G0W0@ωB97X-D3(BJ)//ωB97X-D3(BJ) gives gaseous BMe3(OH2) (name: aquatrimethylboron) (remark: not checked against measurements) a binding energy of occupied level 10 (counted from the highest, with levels of like energy grouped) of 21.5 eV, a binding energy of occupied level 11 (counted from the highest, with levels of like energy grouped) of 22.7 eV and a binding energy of occupied level 12 (counted from the highest, with levels of like energy grouped) of 33.7 eV.
G0W0@ωB97X-D3(BJ)//ωB97X-D3(BJ) predicts that gaseous SH(NMe2) (name: (dimethylamido)hydridosulfur) (remark: not checked against measurements) has a binding energy of occupied level 10 (counted from the highest, with levels of like energy grouped) of 23.0 eV, a binding energy of occupied level 11 (counted from the highest, with levels of like energy grouped) of 23.4 eV and a binding energy of occupied level 12 (counted from the highest, with levels of like energy grouped) of 28.9 eV.
G0W0@ωB97X-D3(BJ)//ωB97X-D3(BJ) predicts that gaseous SiH(NH2)3 (name: triaminosilane) (remark: not checked against measurements) has a binding energy of occupied level 10 (counted from the highest, with levels of like energy grouped) of 26.3 eV and a binding energy of occupied level 11 (counted from the highest, with levels of like energy grouped) of 27.1 eV.
G0W0@ωB97X-D3(BJ)//ωB97X-D3(BJ) gives gaseous SiF(NHMe) (name: fluoro(methylamido)silicon) (remark: not checked against measurements) a binding energy of occupied level 10 (counted from the highest, with levels of like energy grouped) of 22.4 eV, a binding energy of occupied level 11 (counted from the highest, with levels of like energy grouped) of 27.8 eV and a binding energy of occupied level 12 (counted from the highest, with levels of like energy grouped) of 36.5 eV.